DFT results

formula  space group  method  energy of mixing from MgS and MgTe in the R3m structure [meV/atom]
Mg2TeS  Pm  PET-OMat-S (machine-learned potential)  32.78